Computed values

At the RPBE//rev-vdW-DF2 level, SiH2I2 on NiSi(111), Ni/Si-terminated, precovered with EtCp at 1.9 nm⁻² (surface cell area 1.54 nm²) (remark: the same calculation in rev-vdW-DF2 missed its lab check on clean surfaces) shows an adsorption energy (negative if bound) of 0.39 eV.

According to RPBE//rev-vdW-DF2, HCl* on CsCl-structured RuSi(110), Ru/Si-terminated, precovered with 6.2 P nm⁻² (surface cell area 0.97 nm²) (remark: the same calculation in rev-vdW-DF2 missed its lab check on clean surfaces) has an adsorption energy (negative if bound) of 0.09 eV.

At the r2SCAN+rVV10//rev-vdW-DF2 level, SiCl4 adsorbed on Si-terminated IrSi(011) (axes b < a < c) precovered with 3.8 PF3 per nm² (surface cell area 1.57 nm²) (remark: the same calculation in rev-vdW-DF2 missed its lab check on clean surfaces) shows an adsorption energy (negative if bound) of -0.50 eV and a change in adsorption energy from the clean surface (positive if weaker) of 0.03 eV.

At the RPBE//rev-vdW-DF2 level, I* on Ir(111) with 7.8 pre-adsorbed Cl* per nm² (surface cell area 1.03 nm²) (remark: the same calculation in rev-vdW-DF2 missed its lab check on clean surfaces; the layer rearranges into a higher form than its reference, and a lower one may exist; the search may have missed a lower arrangement of the layer) shows an adsorption energy (negative if bound) of -1.12 eV and a change in adsorption energy from the clean surface (positive if weaker) of 1.25 eV.

At the ωB97M-V//r2SCAN+rVV10 level, WCl5 on mono-Cl-terminated Ge(100)-(2×1), both dimer atoms carrying one Cl each (molecular adsorbate, areal density 0.78 nm⁻²) (remark: not checked against measurements) shows an adsorption energy (negative if bound) of -0.45 eV.

According to RPBE//rev-vdW-DF2, MoF6 adsorbed on Si-terminated Mo3Si(110) precovered with 17.7 Mo per nm² (1.35 nm² cell) (remark: the same calculation in rev-vdW-DF2 missed its lab check on clean surfaces; it may split as it lands) has an adsorption energy (negative if bound) of -4.06 eV.

At the rev-vdW-DF2//r2SCAN+rVV10 level, GaMe3 adsorbed on GaAs(100)-(2×2), ending in As-S pairs (coverage 0.78 per nm², intact) (remark: not checked against measurements; at best metastable, as a reacted form is lower in r2SCAN+rVV10) shows an adsorption energy (negative if bound) of -0.73 eV.

At the r2SCAN+rVV10//rev-vdW-DF2 level, SiH3Cl adsorbed on the CH2CHCH2-precovered Si-terminated CoSi2(111) surface (6.3 CH2CHCH2/nm²) (surface cell area 1.12 nm²) (remark: the same calculation in rev-vdW-DF2 missed its lab check on clean surfaces; the surface itself rearranges; the search may have missed a lower arrangement of the layer) shows an adsorption energy (negative if bound) of -0.34 eV and a change in adsorption energy from the clean surface (positive if weaker) of -0.05 eV.

According to r2SCAN+rVV10//rev-vdW-DF2, atomic F adsorbed on Al-terminated Al3Ta(110) precovered with 2.9 C2H5 per nm² (1.4 nm² cell) (remark: the same calculation in rev-vdW-DF2 missed its lab check on clean surfaces) has an adsorption energy (negative if bound) of -5.26 eV and a change in adsorption energy from the clean surface (positive if weaker) of 0.16 eV.

At the rev-vdW-DF2//r2SCAN+rVV10 level, H2O2 adsorbate on chlorinated P2_1/c HfO2(-111), 2.3 terminal and 6.9 bridging Cl nm⁻² (molecular adsorbate, areal density 0.76 nm⁻²) (remark: not checked against measurements) shows an adsorption energy (negative if bound) of -0.38 eV.

According to r2SCAN+rVV10, aniline adsorbed on bare tetragonal SrTiO3(001), TiO2-ended (molecular adsorbate, areal density 0.83 nm⁻²) (remark: the real surface's reconstruction is left out) has an adsorption energy (negative if bound) of -1.52 eV.

According to r2SCAN+rVV10//rev-vdW-DF2, CH3CH2OH adsorbed on Ru(0001) precovered with 2.9 CH2CHCH2 per nm² (1.02 nm² cell) (remark: the same calculation in rev-vdW-DF2 missed its lab check on clean surfaces) has an adsorption energy (negative if bound) of -0.76 eV.

According to r2SCAN+rVV10//rev-vdW-DF2, CH3OH on Si-terminated HfSi(210) (b < c < a setting) (remark: the same calculation in rev-vdW-DF2 missed its lab check) has an adsorption energy (negative if bound) of -1.28 eV and a formation energy (against CH4(g), H2O(g) and H2(g)) of 0.00 eV.

At the rev-vdW-DF2 level, cyclo-CH(SiCl3)CHCHCHCH adsorbed on the Si/Ti-terminated Ti5Si3(0001) surface (remark: this method missed its lab check; the program warned about an electronic state) shows an adsorption energy (negative if bound) of -2.30 eV and a formation energy (against HCl(g), SiH4(g), CH4(g) and H2(g)) of 1.14 eV.

According to RPBE//rev-vdW-DF2, RhCl(PF3)2 adsorbed on Si-precovered Rh(211) with 4.5 Si atoms per nm² (surface cell area 1.78 nm²) (remark: the same calculation in rev-vdW-DF2 missed its lab check on clean surfaces; a bond is so stretched that an adsorbate may be little more than its pieces; it may split as it lands) has an adsorption energy (negative if bound) of -2.50 eV.

According to rev-vdW-DF2//r2SCAN+rVV10, SiH2Cl2 adsorbed on diamond(111), with one H on each top C atom (coverage 1.14 per nm², intact) (remark: not checked against measurements) has an adsorption energy (negative if bound) of -0.26 eV.

According to rev-vdW-DF2, Ru(EtCp)2 adsorbed on Al-terminated RuAl(100) precovered with 22.3 Ru per nm² (surface cell area 1.61 nm²) (remark: this method missed its lab check on clean surfaces; an adsorbate's ring lies on the surface, and has nearly left its metal; it may split as it lands; the search may have missed a lower arrangement of the layer) has an adsorption energy (negative if bound) of -5.35 eV.

At the HSE06-D3//r2SCAN+rVV10 level, Ti(OiPr)4 adsorbed on a free monolayer of WS2 (molecular adsorbate, areal density 0.72 nm⁻²) (remark: not checked against measurements) shows an adsorption energy (negative if bound) of -1.48 eV.

At the r2SCAN+rVV10//rev-vdW-DF2 level, Al(N(CH3)2)2I adsorbed on Al/Cu-terminated η2-CuAl(001) (axes b < c < a) (remark: the same calculation in rev-vdW-DF2 missed its lab check) shows an adsorption energy (negative if bound) of -3.40 eV and a formation energy (against Al(s), CH4(g), NH3(g), HI(g) and H2(g)) of -0.66 eV.

At the rev-vdW-DF2 level, PtCl2(CO)2 adsorbed on a PtSi(011) slab (axes b < a < c), Si-terminated and precovered with 15.8 Si per nm² (surface cell area 1.58 nm²) (remark: this method missed its lab check on clean surfaces; the surface itself rearranges; an adsorbed state may be short-lived; the search may have missed a lower arrangement of the layer) shows an adsorption energy (negative if bound) of -1.49 eV.

At the RPBE//rev-vdW-DF2 level, Al(Me-amd)(C2H5)2 adsorbed on Al-terminated Ni2Al3(10-11) (Me-amd: N,N'-dimethylacetamidinate) (remark: the same calculation in rev-vdW-DF2 missed its lab check) shows an adsorption energy (negative if bound) of -0.40 eV and a formation energy (against Al(s), CH4(g), NH3(g) and H2(g)) of 7.16 eV.

According to r2SCAN+rVV10, W(NtBu)2(NMe2)2 adsorbed on Si0.5Ge0.5(100), with OH on each dimer's Si and H on its Ge, on alternate sides of the row (molecular adsorbate, areal density 0.41 nm⁻²) (remark: not checked against measurements; one random arrangement of the alloy) has an adsorption energy (negative if bound) of -0.97 eV.

At the rev-vdW-DF2 level, Cl_ad on the Si-terminated NiSi2(111) slab already carrying 6.1 I adatoms per nm² (surface cell area 1.15 nm²) (remark: this method missed its lab check on clean surfaces) shows an adsorption energy (negative if bound) of -3.27 eV and a change in adsorption energy from the clean surface (positive if weaker) of 0.31 eV.

According to RPBE//rev-vdW-DF2, Cl* on Ni-terminated delta-Ni2Si(100), axes b < a < c, pre-covered by 7.6 O*/nm² (surface cell area 1.05 nm²) (remark: the same calculation in rev-vdW-DF2 missed its lab check on clean surfaces; the surface itself rearranges; the layer has a lower arrangement that the search missed; may include a further rebuilding of the surface) has an adsorption energy (negative if bound) of -3.01 eV.

According to rev-vdW-DF2, HI adsorbed on Mo(110) precovered with 2.7 CH2CHCH2 per nm² (1.12 nm² cell) (remark: this method missed its lab check on clean surfaces) has an adsorption energy (negative if bound) of -0.81 eV.

At the rev-vdW-DF2 level, MoBr4 adsorbed on Si-terminated tetragonal MoSi2(112) precovered with 16.9 Si per nm² (1.24 nm² cell) (remark: this method missed its lab check on clean surfaces; the surface itself rearranges; the layer rearranges into a lower form than its reference; an adsorbed state may be short-lived; the layer has a lower arrangement that the search missed) shows an adsorption energy (negative if bound) of -3.13 eV.

At the rev-vdW-DF2//r2SCAN+rVV10 level, SiH(NMe2)3 adsorbed on fluorinated β-Ga2O3(010), with 2.9 terminal F and 8.7 bridging F per nm² (molecular adsorbate, areal density 0.73 nm⁻²) (remark: not checked against measurements; the surface is metastable, as it has a lower form) shows an adsorption energy (negative if bound) of -2.52 eV.

According to RPBE//rev-vdW-DF2, RhCl3 adsorbed on a MnP-type RhSi(011) slab (axes b < a < c), Si-terminated and precovered with 15.2 H per nm² (surface cell area 1.58 nm²) (remark: the same calculation in rev-vdW-DF2 missed its lab check on clean surfaces; an adsorbed state may be short-lived) has an adsorption energy (negative if bound) of -2.37 eV.

At the r2SCAN+rVV10 level, N2H4 on unpassivated In0.5Ga0.5As(110) (molecular adsorbate, areal density 0.69 nm⁻²) (remark: this method missed its lab check; the alloy is an ordered stand-in) shows an adsorption energy (negative if bound) of -1.42 eV.

At the ωB97M-V//r2SCAN+rVV10 level, HfCp(NMe2)3 adsorbed on bare hexagonal La2O3(0001) (coverage 0.83 per nm², intact) (remark: not checked against measurements) shows an adsorption energy (negative if bound) of -2.33 eV.

According to ωB97M-V//r2SCAN+rVV10, NF3 adsorbed on Cl-terminated Si(111), with one Cl on each top Si atom (molecular adsorbate, areal density 0.87 nm⁻²) (remark: not checked against measurements) has an adsorption energy (negative if bound) of -0.14 eV.

At the optB88-vdW//rev-vdW-DF2 level, Al(CH3)I2 adsorbate on D0₂₃-type ZrAl3(110), Al termination (remark: the same calculation in rev-vdW-DF2 missed its lab check; some starts fell apart, so it may be short-lived) shows an adsorption energy (negative if bound) of -1.98 eV and a formation energy (against Al(s), CH4(g), HI(g) and H2(g)) of -3.49 eV.